DFT results

H3PO4 attack on Si(OH)3-OH in water with cleavage of the Si-O bond, associative pathway, 4 additional explicit waters, etchant concentration 1 mol/L | LC-ωPBE-D3(BJ)/SMD//B3LYP-D4 (remark: this method missed its lab check) | Gibbs free energy of the reactant complex relative to the separated reactants at 25 °C: 9.9 kJ/mol | Gibbs free energy change at 25 °C from the separated reactants to transition state 1 (Si-O bond-forming step): 66.7 kJ/mol | relative Gibbs energy of intermediate 1 (adduct, 25 °C, separated reactants = 0): 54.9 kJ/mol | Gibbs energy ΔG of transition state 2 (transfer of hydrogen) relative to the infinitely separated reactants at 25 °C: 61.7 kJ/mol | G(INT2, adduct) − G(separated reactants) at 25 °C: 57.7 kJ/mol | Gibbs energy ΔG at 25 °C of the third intermediate (an adduct) referenced to infinitely separated reactants: 47.3 kJ/mol
hydroxylated bixbyite In2O3(111), with 3.4 bridging OH per nm², surface In atom (bonded to 5 O; 1.5 Å below the adsorbate-free surface's top heavy atom) beside the adsorbed product of the step O-ZnEt* + H2O → O-Zn(OH)* + C2H6 (earlier: ZnEt2 binds at O-H and loses Et as C2H6), coverage 0.56 per nm² | r2SCAN on r2SCAN+rVV10 geometries (remark: the product may have lower forms) | net Bader charge of the indium atom in the ground state: 1.88 e | Bader charge of In with the core hole (hole charge included): 2.28 e
an O vacancy with added 2 H near the interface of amorphous SiO2 on amorphous InGaZnO4, 2.2 Å into the amorphous InGaZnO4 from interface 2 | TASK (remark: one site in one model; shallow levels aren't counted; the passivant doesn't stay bonded at the defect; a nearby site is lower; a lower state of another sort isn't counted; includes a wider rearrangement of the stack) | preferred charge state for a Fermi level at the valence band top of amorphous InGaZnO4: 4 e | stable charge q with the Fermi energy at the amorphous InGaZnO4 conduction-band edge: 2 e
cross-layer V_Se–S_Se complex in freestanding single-layer 2H-WSe2 | r2SCAN+rVV10 (remark: not checked against measurements) | E_form (neutral) w.r.t. α-S and solid Se: 2.36 eV
baddeleyite-type HfO2, complex formed by a substitutional Zr impurity at the Hf site and a substitutional La impurity at the Hf site (ZrHf–LaHf), charge +1, spin 1, about C1 symmetry, nucleus: La with 7 O at 2.31 to 2.42 Å, part of the defect, 2.34 Å from the atom with the most spin | PBEsol on HSE06 geometries | integrated spin magnetization in the atom's Voronoi volume: 0.046 electrons
interstitial C near the interface of Al2O3 on 4H-SiC(0001), 1.7 Å into the amorphous Al2O3 from interface 2, the C face, (000-1), of 4H-SiC against Al2O3, bonded to 1 Al + 2 O at charge 0, bonded to 2 Al + 1 O at charge -4 | HISS (remark: one site in one model; the glass itself may hold the carrier; includes a wider rearrangement of the stack; involves a charge that breaks a bond of the interface's own; the defect moves or rebonds away from this site; not converged with the cell's size; the same calculation in HSE06 missed its lab check) | Fermi level above the 4H-SiC VBM at which charge states -2 and -4 have equal formation energy: 2.98 eV
formation of GeH2ClSiH2Cl from SiH2Cl2 and GeH2 via gas-phase insertion | ωB97X-D3(BJ) | interatomic distance of the former Si–Cl bond in the product: 3.57 Å | Mayer bond order (MBO) of the cleaved Si–Cl bond in the product: 0.04 | length of the new silicon–germanium bond in the reaction product: 2.36 Å | product Mayer bond order for the newly created Si–Ge bond: 0.93 | length of the new germanium–chlorine bond in the reaction product: 2.16 Å | product Mayer bond order for the newly created Ge–Cl bond: 0.98
elementary step *EtCp + *O → *cyclo[C(CHCH3)CHCHCHCH] + *OH over Rh(100) | rev-vdW-DF2 (remark: this method missed its lab check; a lower path, on which other bonds change too, may exist) | Ea relative to separately adsorbed reactants: 0.83 eV
ZrF* → Zr* + F* on Al-terminated D0₂₃-ZrAl3(110) | harmonic transition-state theory on r2SCAN+rVV10//rev-vdW-DF2 (remark: the same calculation in rev-vdW-DF2 missed its lab check on barriers) | log10(k1/s⁻¹), forward step, T = 200 °C: -3.5 | log10(k1/s⁻¹), forward step, T = 300 °C: -0.7 | log10(k1/s⁻¹), forward step, T = 400 °C: 1.2 | 300 °C reverse rate constant per site at unit coverages, log10(k/s⁻¹): 5.8
α-Al2O3 (space group No. 167), complex formed by an O vacancy and a substitutional Ge impurity at the Al site (VO–GeAl), spin magnetic moments of 0 and 1 μB in charge states +3 and +2, respectively, metastable in charge state +2 | DD-r2SCAN (remark: one charge is never the lowest (negative U); the pair isn't bound at some charges; such values missed their lab check) | luminescence band width at 0 K for capture of an electron by the defect with charge +3: 0.75 eV | emission FWHM at 0 K for hole capture in charge state +2: 0.78 eV
bare WC(0001), ending in W, ordered monolayer of the carboxylic acid C11H5F17O2 (R-COOH → RCOO* + ½ H2, R = 1H,1H,2H,2H-perfluorodecyl), 3.42 molecules per nm², 1 per cell | optB88-vdW on rev-vdW-DF2 geometries (remark: not checked against measurements; noisy by about 0.05 eV) | work function Φ of the uncoated substrate: 5.07 eV
MgZnSe2 (space group P-4m2), Re on Mg's site, an ordered alloy | r2SCAN+rVV10 | Re–Se nearest-neighbour bond length for charge 0: 2.45 Å | Δr(Re) from the lattice site, q = 0: 0.07 Å